Simulation summary

| Compound | Space group | Functional | Remark | Highest optical phonon frequency at Γ [cm-1] |
|---|---|---|---|---|
| Au2GaGe2 | Cmc21, orthorhombic | SevenNet-l3i5 (machine-learned potential) | without LO-TO splitting | 178 |